Calculated properties

r²SCAN run on W5MnB18 [P3m1] finished: formation energy from the elements = -0.25 eV per atom
HSE06 run on Ba7BeGe8O24 [P1] finished: formation energy from the elements = -2.31 eV per atom
an optimally tuned hybrid with spin-orbit coupling run on K2Sb4O11 [C2/m] finished: theoretical energy gap = 5.03 eV
r²SCAN run on KZnPO4(011) surface [P21] finished: γ_surf = 0.64 J/m^2
LDA run on LaAg(111) surface [Pm-3m] finished: γ_surf = 1.05 J/m^2
r²SCAN run on Mn2In2Ge(310) surface [P-3m1] finished: work function Φ = 4.20 eV
r²SCAN+rVV10 run on BaSb2B2O7 [R32] finished: density = 5.23 g/cc, formation energy ΔEcp relative to the most competing phases = 15 meV per atom, E_coh = 5.64 eV per atom
r²SCAN run on CaIrB [Cmce] finished: cell volume per atom = 17.9 Å³ per atom
the study of adsorption in HSE06 (starting from r²SCAN's structures) run on Nb2Si(112) surface [I4/mcm] finished: HSE06-calculated oxygen adsorption energy ΔE_O = -2.198 eV
r²SCAN run on TiV2C(021) surface [Cmcm] finished: work function Φ = 4.17 eV
the study of adsorption in HSE06+D4 (starting from r²SCAN's structures) run on Zn2SnGeN4(010) surface [Pmn21] finished: ΔE_ads(CO) at the HSE06-D4 level = -0.48 eV
r²SCAN run on LiWO3(11-20) surface [R3c] finished: γ_surf = 1.46 J/m^2
r²SCAN+rVV10 run on SbAsS3(103) surface [Pnma] finished: γ_surf = 0.24 J/m^2
HSE06 run on AgAl3As2Se2 [P-4m2] finished: theoretical energy gap = 2.06 eV
r²SCAN run on Sc3Rh4Si4 [Immm] finished: cell volume per atom = 15.5 Å³ per atom
r²SCAN run on BaRu2O8 [C2/m] (remark: the magnetic order is undecided) finished: largest site-resolved magnetic moment = 0.39 Bohr magnetons, magnetisation μ0M = 0.13 T, magnitude of the spin polarisation of the Fermi-level density of states = 100 %, energy advantage of parallel spin alignment over the best alternative arrangement = 4 meV per magnetic atom
r²SCAN, initial state alone run on YSc3O6 [Ibca], element: O finished: mean initial-state EB(O 1s) = 526.02 eV, initial-state ΔEB of O 1s (max − min over sites) = 0.10 eV
r²SCAN+U+rVV10 run on CoMnO4 [Pmc21] finished: largest site-resolved magnetic moment = 2.67 Bohr magnetons, magnetisation μ0M = 0.76 T, energy advantage of parallel spin alignment over the best alternative arrangement = 1 meV per magnetic atom
r²SCAN+rVV10 run on YMg2Pt [Cmcm] finished: formation energy from the elements = -0.74 eV per atom
r²SCAN run on Ba3AlO5 [I4/mcm] finished: theoretical energy gap = 0.00 eV
RPBE run on DyEr3(0001) surface [P63/mmc] finished: E_ads(H) from RPBE = -0.93 eV
the study of doping limits (r²SCAN, against HSE06's band edges) run on Ca4ZnO5 [I4] finished: n-type doping limit (E_CBM − EF) = 1.284 eV, Fermi-level limit for hole doping, measured upward from the top of the valence band = 0.72 eV
r²SCAN+rVV10 run on Cu16Mg8RhGe7Te32 [I-42m] finished: density = 5.49 g/cc, formation energy ΔEcp relative to the most competing phases = 67 meV per atom, E_coh = 3.34 eV per atom
r²SCAN+U run on Ca16Cr15WO48 [P-1] finished: cell volume per atom = 10.6 Å³ per atom
RPBE run on LaGeBi [Cmcm] (remark: +0.18 eV on another face) finished: E_ads(H) from RPBE = -0.36 eV
r²SCAN run on MnP-type NiSi, dilute-limit Hf incorporation finished: E_sol(Hf) = 0.38 eV, Hf dissolution enthalpy under solute-saturated conditions = 2.37 eV, relaxation volume of the Hf solute = 8.4 Å^3
r²SCAN run on ZrIrAl5 [P4/mmm] finished: formation energy from the elements = -0.69 eV per atom
the study of doping limits (r²SCAN, against HSE06's band edges) run on HgZnGe2As4 [I-4] finished: n-type doping limit (E_CBM − EF) = -0.43 eV, Fermi-level limit for hole doping, measured upward from the top of the valence band = -0.01 eV
r²SCAN run on Mg16Sn8Ge8P31N(-111) surface [P1] (remark: may be polar) finished: γ_surf = 0.89 J/m^2
r²SCAN run on YNiP(10-13) surface [P63/mmc], spin-paired calculation finished: γ_surf = 1.64 J/m^2
r²SCAN run on ZnTiF6(01-12) surface [R-3] finished: VBM depth below vacuum = 9.90 eV
r²SCAN+rVV10 run on NbVP [Pnma] finished: shear modulus = 125 GPa, Young's modulus of elasticity = 317 GPa